{"compound": "Ir2Rh", "space_group": "P-3m1, trigonal", "system": "(0001)-oriented surface, 6.6 Å film", "method": "PBEsol+DMFT", "long-time d-shell moment in the paramagnet (maximum over sites) [μB]": 0.128, "maximum instantaneous local moment of a d shell [μB]": 1.273, "quasiparticle mass renormalization": 1.068}
{"compound": "TiIr2RhAl4", "space_group": "R-3m, rhombohedral", "system": "substitutional Ga on the Al site (8-fold site), 1 in 16", "method": "PBEsol+DMFT", "remark": "not the ground state", "long-time d-shell moment in the paramagnet (maximum over sites) [μB]": 0.874, "maximum instantaneous local moment of a d shell [μB]": 1.814}
{"compound": "Mn3Pt", "space_group": "Pm-3m, cubic", "system": "substitutional Co on the Mn site, 1 in 24", "method": "PBEsol+DMFT", "long-time d-shell moment in the paramagnet (maximum over sites) [μB]": 2.385, "maximum instantaneous local moment of a d shell [μB]": 2.955}
{"compound": "Ca2MnSbO6", "space_group": "C2/m, monoclinic", "system": "substitutional As on the Sb site, 1 in 4", "method": "PBEsol+DMFT", "remark": "not the ground state", "long-time d-shell moment in the paramagnet (maximum over sites) [μB]": 3.881, "maximum instantaneous local moment of a d shell [μB]": 3.962}
{"compound": "CaNi2O5", "space_group": "Pmmn, orthorhombic", "system": "(100)-oriented surface, 5.4 Å film", "method": "PBEsol+DMFT", "long-time d-shell moment in the paramagnet (maximum over sites) [μB]": 1.074, "maximum instantaneous local moment of a d shell [μB]": 1.395}
{"compound": "CoNi3Al4", "space_group": "Pmmm", "method": "PBEsol+DMFT", "long-time d-shell moment in the paramagnet (maximum over sites) [μB]": 0.207, "maximum instantaneous local moment of a d shell [μB]": 1.333}
{"compound": "YHfCo4", "space_group": "F-43m, cubic", "system": "neutral Co antisite on the Hf site, 24-atom cell", "method": "PBEsol+DMFT", "long-time d-shell moment in the paramagnet (maximum over sites) [μB]": 1.427, "maximum instantaneous local moment of a d shell [μB]": 1.765}
{"compound": "CoCu2Al2", "space_group": "I4mm, tetragonal", "method": "PBEsol+DMFT", "long-time d-shell moment in the paramagnet (maximum over sites) [μB]": 0.311, "maximum instantaneous local moment of a d shell [μB]": 1.384}
{"compound": "TiSnS4", "space_group": "Pnc2, orthorhombic", "system": "substitutional Al on the Sn site, 1 in 4", "method": "PBEsol+DMFT", "long-time d-shell moment in the paramagnet (maximum over sites) [μB]": 0.000, "maximum instantaneous local moment of a d shell [μB]": 1.451}
{"compound": "Ag2MnSnS4", "space_group": "I-4, tetragonal", "system": "substitutional Ga on the Sn site, 1 in 4", "method": "PBEsol+DMFT", "long-time d-shell moment in the paramagnet (maximum over sites) [μB]": 4.685, "maximum instantaneous local moment of a d shell [μB]": 4.722}
{"compound": "Ni3Fe", "space_group": "R-3m, rhombohedral", "system": "(11-20)-oriented surface, 3.7 Å film", "method": "PBEsol+DMFT", "long-time d-shell moment in the paramagnet (maximum over sites) [μB]": 2.744, "maximum instantaneous local moment of a d shell [μB]": 2.898}
{"compound": "LiFeMoO4Cl", "space_group": "P21/m", "method": "PBEsol+DMFT", "long-time d-shell moment in the paramagnet (maximum over sites) [μB]": 3.808, "maximum instantaneous local moment of a d shell [μB]": 3.839}
{"compound": "InCrO2", "space_group": "R-3m, rhombohedral", "system": "substitutional Co on the Cr site, 1 in 7", "method": "PBEsol+DMFT", "long-time d-shell moment in the paramagnet (maximum over sites) [μB]": 2.919, "maximum instantaneous local moment of a d shell [μB]": 3.064}
{"compound": "Hf2Ta3V2C7", "space_group": "R3m", "method": "PBEsol+DMFT", "long-time d-shell moment in the paramagnet (maximum over sites) [μB]": 0.229, "maximum instantaneous local moment of a d shell [μB]": 1.780}
{"compound": "Li14MnCuO9", "space_group": "P3, trigonal", "method": "PBEsol+DMFT", "long-time d-shell moment in the paramagnet (maximum over sites) [μB]": 4.692, "maximum instantaneous local moment of a d shell [μB]": 4.722}
{"compound": "vanadium monoselenide (VSe)", "space_group": "Cmcm, orthorhombic", "system": "substitutional Au on the vanadium site, 1 in 16", "method": "PBEsol+DMFT", "long-time d-shell moment in the paramagnet (maximum over sites) [μB]": 2.904, "maximum instantaneous local moment of a d shell [μB]": 3.062}